* amorphous InGaZnO4 with a low mass density of 5.24 g cm⁻³, Zn atom (with a share of the trapped electrons; neighbours O at 1.89 and 1.95 Å; nearest metal Zn at 2.56 Å; 1.77 Å from the defect) at an O vacancy holding one H (charge -1; as H on metal; the missing O was bonded to 1 In and 2 Zn; nearest metals In at 1.7 Å, Zn at 1.8 Å, Zn at 1.9 Å, Zn at 2.5 Å and Zn at 3.2 Å): HSE06 on r2SCAN geometries (remark: such values missed their lab check; a learned potential made the glass; metals trap two of the electrons, and in HSE06 such forms are almost never as stable as charge +1) ⁶⁷Zn quadrupolar coupling constant C_Q 47.5 MHz, electric field gradient asymmetry parameter 0.36